Compound & System & Functional & Minimum Pd-Cu distance from the solute [Å] & Minimum Pd-Al distance from the solute [Å] & Bader charge of the Pd solute [e] & Atomic volume of the Pd solute (Voronoi) [Å³] \\
\hline
Pd substituting for Cu at the Σ5 (310)[001] symmetric tilt grain boundary in θ-CuAl2 & most stable solute configuration, Γ = 1/0.91 atoms/nm² & r2SCAN meta-GGA & 2.47 & 2.55 & -3.11 & 12.8 \\